Simulation summary

Task: estimate the r2SCAN+U+rVV10 result for Fr2NiO2 (I4/mmm).
Answer: net magnetic moment μ 0.00 μB per atom

Task: estimate the DFT-r2SCAN result for MnPaSeS2 (P2_1/m).
Answer: net magnetic moment μ 0.00 μB per atom

Q: What does DFT-r2SCAN give for KEu(CO3)2 (C2/c)?
A: The net magnetic moment μ is 0.60 μB per atom.

Task: estimate the r2SCAN+rVV10 result for Y3In3UTe8 (R-3m).
Answer: net magnetic moment μ 0.00 μB per atom

Q: What does r2SCAN+rVV10 give for CsNiPuS3 (Cmcm)?
A: The net magnetic moment μ is 0.50 μB per atom.

Task: estimate the r2SCAN+rVV10 result for Rb3NaSc2Cl9 (P-3m1).
Answer: net magnetic moment μ 0.07 μB per atom

Task: estimate the DFT-r2SCAN result for V2InSn2 (Cmce).
Answer: net magnetic moment μ 0.00 μB per atom

Q: What does r2SCAN+U give for SrWF5 (C2/c)?
A: The net magnetic moment μ is 0.00 μB per atom.

Task: estimate the DFT-r2SCAN result for Fe2VTe4 (C2/m).
Answer: net magnetic moment μ 0.00 μB per atom

Task: estimate the DFT-r2SCAN result for Ta2MnCo (Fm-3m).
Answer: net magnetic moment μ 0.43 μB per atom

Q: What does DFT-r2SCAN give for Ba6CuAg3 (P2_1/m)?
A: The net magnetic moment μ is 0.06 μB per atom.

Q: What does DFT-r2SCAN give for Sc5CoIn4 (P4/mmm)?
A: The net magnetic moment μ is 0.02 μB per atom.

Q: What does r2SCAN+rVV10 give for Tl2NpO2Cl4 (C2/m)?
A: The net magnetic moment μ is 0.11 μB per atom.

Q: What does r2SCAN+U give for BiCrOsO6 (P-31c)?
A: The net magnetic moment μ is 0.00 μB per atom.

Task: estimate the r2SCAN+rVV10 result for Pa2BrCl8 (C2/m).
Answer: net magnetic moment μ 0.09 μB per atom

Task: estimate the r2SCAN+U result for Be2MnCl6 (C2/c).
Answer: net magnetic moment μ 0.00 μB per atom

Task: estimate the DFT-r2SCAN result for MnAmOTe2 (C2/m).
Answer: net magnetic moment μ 2.02 μB per atom

Q: What does DFT-r2SCAN give for CaCuF4 (Cmc2_1)?
A: The net magnetic moment μ is 0.00 μB per atom.

Task: estimate the DFT-r2SCAN result for NbCoPd (Cmcm).
Answer: net magnetic moment μ 0.00 μB per atom

Q: What does DFT-r2SCAN give for CrRh2Pt (I-4m2)?
A: The net magnetic moment μ is 0.00 μB per atom.

Task: estimate the r2SCAN+rVV10 result for K3WS4 (Pnma).
Answer: net magnetic moment μ 0.00 μB per atom

Task: estimate the r2SCAN+U result for CrZrSnO6 (P42nm).
Answer: net magnetic moment μ 0.00 μB per atom

Task: estimate the r2SCAN+U result for Ca2LaCu2GaO7 (P1).
Answer: net magnetic moment μ 0.00 μB per atom

Task: estimate the DFT-r2SCAN result for Pa2Co4GaP3 (P-4m2).
Answer: net magnetic moment μ 0.00 μB per atom